O_i in a melt-quenched a-InGaZnO4 model, dT/dt = -3 K/ps during the quench (site of a peroxide dumbbell at defect charge 0, one O lying 2.05 Å from Zn and 2.24 and 2.26 Å from two In, its partner 2.13 and 2.17 Å from two In) was studied in HSE06 hybrid DFT (remark: a learned potential made the glass; not checked against measurements, and a related check on crystals missed; a single hole may be bound too weakly; one site in one model; includes a lasting rearrangement of the glass), where its effective correlation energy U equals -1.05 eV.